We ran r2SCAN+rVV10 on TeSeF (space group P-1, no. 2) and found that its elastic constant (C11) is 84.0 GPa, its elastic constant (C12) is 21.9 GPa, its elastic constant (C13) is 11.3 GPa, its elastic constant (C22) is 39.0 GPa, its elastic constant (C23) is 11.5 GPa and its elastic constant (C33) is 58.7 GPa. We ran DFT (r2SCAN) on Ca3Si2O7 (space group Ima2, no. 46) and found that its elastic constant (C11) is 134 GPa, its elastic constant (C12) is 60.8 GPa, its elastic constant (C13) is 60.7 GPa, its elastic constant (C22) is 169 GPa, its elastic constant (C23) is 64.4 GPa and its elastic constant (C33) is 153 GPa. When Pd3NiZr2HfAs4 (space group Pm, no. 6) is calculated with DFT (r2SCAN), the elastic constant (C11) is 181 GPa, the elastic constant (C12) is 102 GPa, the elastic constant (C13) is 91.1 GPa, the elastic constant (C22) is 212 GPa, the elastic constant (C23) is 110 GPa and the elastic constant (C33) is 239 GPa. When Nb2TiC3 (space group C2/m, no. 12) is calculated with DFT (r2SCAN), the elastic constant (C46) is 27.8 GPa. We ran DFT (r2SCAN) on PtNi8Co4 (space group C2/m, no. 12) and found that its elastic constant (C11) is 336 GPa, its elastic constant (C12) is 201 GPa, its elastic constant (C13) is 121 GPa, its elastic constant (C22) is 271 GPa, its elastic constant (C23) is 197 GPa and its elastic constant (C33) is 321 GPa. When ZnIr2Sr2 (space group Immm, no. 71) is calculated with DFT (r2SCAN), the elastic constant (C11) is 133 GPa, the elastic constant (C12) is 94.1 GPa, the elastic constant (C13) is 33.6 GPa, the elastic constant (C22) is 165 GPa, the elastic constant (C23) is 58.9 GPa and the elastic constant (C33) is 108 GPa. We ran r2SCAN+U+rVV10 on MnS2O8 (space group C2/m, no. 12) and found that its elastic constant (C11) is 20.3 GPa, its elastic constant (C12) is 14.8 GPa, its elastic constant (C13) is 7.2 GPa, its elastic constant (C22) is 19.8 GPa, its elastic constant (C23) is 14.0 GPa and its elastic constant (C33) is 177 GPa. We ran DFT (r2SCAN) on La2N2Te (space group C2/c, no. 15) and found that its elastic constant (C11) is 137 GPa, its elastic constant (C12) is 53.3 GPa, its elastic constant (C13) is 54.9 GPa, its elastic constant (C22) is 94.3 GPa, its elastic constant (C23) is 40.9 GPa and its elastic constant (C33) is 135 GPa. We ran r2SCAN+U+rVV10 on CrRbI3 (space group C2/c, no. 15) and found that its elastic constant (C11) is 27.1 GPa, its elastic constant (C12) is 9.7 GPa, its elastic constant (C13) is 8.9 GPa, its elastic constant (C22) is 28.6 GPa, its elastic constant (C23) is 7.4 GPa and its elastic constant (C33) is 28.8 GPa. We ran DFT (r2SCAN) on Ga2ZnIr2NiHf3 (space group Amm2, no. 38) and found that its elastic constant (C44) is 77.2 GPa, its elastic constant (C55) is 107 GPa and its elastic constant (C66) is 104 GPa. We ran DFT (r2SCAN) on Zn2SiSe4 (space group I-42m) and found that its elastic constant (C11) is 66.4 GPa, its elastic constant (C12) is 22.1 GPa, its elastic constant (C13) is 37.2 GPa, its elastic constant (C33) is 63.8 GPa, its elastic constant (C44) is 38.2 GPa and its elastic constant (C66) is 27.1 GPa. We ran DFT (r2SCAN) on TlAu5K3 (space group Imma, no. 74) and found that its elastic constant (C44) is 23.2 GPa, its elastic constant (C55) is 21.0 GPa and its elastic constant (C66) is 11.0 GPa.